Task: estimate the HSE06 result for Ti5MnRh4 [P4/mmm, No. 123].
Answer: calculated band-gap energy 0.00 eV

Q: What does HSE12 give for the (001) surface of La4Zn2O [I4/mmm] (14.6 Å film)?
A: The calculated band-gap energy is 0.00 eV.

Q: What does HSE06 give for the (100) surface of La3AuAg3 [Imm2] (9.3 Å film)?
A: The calculated band-gap energy is 0.00 eV.

Task: estimate the HSE06 result for a BeCdO2(110) slab [I-42d, No. 122] (film thickness 9.8 Å).
Answer: calculated band-gap energy 3.14 eV

Task: estimate the HSE12s result for Al3As2Sb [P63mc, No. 186].
Answer: calculated band-gap energy 1.39 eV

Task: estimate the r²SCAN-L result for ZrPt4HgAu3 [Fmm2].
Answer: calculated band-gap energy 0.00 eV

Q: What does r2SCAN give for the (110) surface of Ta2WMo [P4mm] (6.8 Å film)?
A: The calculated band-gap energy is 0.00 eV.

Q: What does r2SCAN give for a (001) slab of calcium metavanadate (CaV2O6) [C2/c, No. 15] (film thickness 8.3 Å)?
A: The calculated band-gap energy is 2.92 eV.

Q: What does HSE06 give for an ordered InAs0.25Sb0.75(010) slab [C2/m, No. 12] (film thickness 6.2 Å)?
A: The calculated band-gap energy is 0.00 eV.

Q: What does HISS give for the (10-10) surface of WTiC2 [P31m] (14.8 Å film)?
A: The calculated band-gap energy is 0.00 eV.

Task: estimate the HSE06 result for a Pd8GaTe2(001) slab [P-1, No. 2] (film thickness 12.7 Å).
Answer: calculated band-gap energy 0.00 eV

Task: estimate the PBEsol result for Ra2TeF2 [I4/mmm, No. 139].
Answer: calculated band-gap energy 2.47 eV